CaMg6Ga in Amm2 | r2SCAN | imaginary dielectric function ε2 (interband only) at 3 eV 4.7 | imaginary dielectric function ε2 (interband only) at 5 eV 1.7
Ag5AsSe6 in C2/m | r2SCAN | imaginary dielectric function ε2 (interband only) at 3 eV 11 | imaginary dielectric function ε2 (interband only) at 5 eV 6.1
Dy5Si3C in P63/mcm | r2SCAN | imaginary dielectric function ε2 (interband only) at 0.5 eV 28 | imaginary dielectric function ε2 (interband only) at 0.75 eV 18 | imaginary dielectric function ε2 (interband only) at 1 eV 29 | imaginary dielectric function ε2 (interband only) at 1.25 eV 23 | imaginary dielectric function ε2 (interband only) at 1.5 eV 14 | imaginary dielectric function ε2 (interband only) at 2 eV 14
AlNiSi in Pnma | r2SCAN | imaginary dielectric function ε2 (interband only) at 0.5 eV 60 | imaginary dielectric function ε2 (interband only) at 0.75 eV 25 | imaginary dielectric function ε2 (interband only) at 1 eV 9.8 | imaginary dielectric function ε2 (interband only) at 1.25 eV 5.1 | imaginary dielectric function ε2 (interband only) at 1.5 eV 3.6 | imaginary dielectric function ε2 (interband only) at 2 eV 4.7
AuPdY in I4mm | r2SCAN | imaginary dielectric function ε2 (interband only) at 3 eV 11 | imaginary dielectric function ε2 (interband only) at 5 eV 13
YZr2Zn6 in P6/mmm | r2SCAN | imaginary dielectric function ε2 (interband only) at 0.5 eV 69 | imaginary dielectric function ε2 (interband only) at 0.75 eV 24 | imaginary dielectric function ε2 (interband only) at 1 eV 21 | imaginary dielectric function ε2 (interband only) at 1.25 eV 23 | imaginary dielectric function ε2 (interband only) at 1.5 eV 24 | imaginary dielectric function ε2 (interband only) at 2 eV 13
Sr2LaPd9 in P63/mmc | r2SCAN | imaginary dielectric function ε2 (interband only) at 0.5 eV 49 | imaginary dielectric function ε2 (interband only) at 0.75 eV 30 | imaginary dielectric function ε2 (interband only) at 1 eV 33 | imaginary dielectric function ε2 (interband only) at 1.25 eV 29 | imaginary dielectric function ε2 (interband only) at 1.5 eV 27 | imaginary dielectric function ε2 (interband only) at 2 eV 20
IrZrBa in P4/nmm | r2SCAN | imaginary dielectric function ε2 (interband only) at 3 eV 11 | imaginary dielectric function ε2 (interband only) at 5 eV 8.6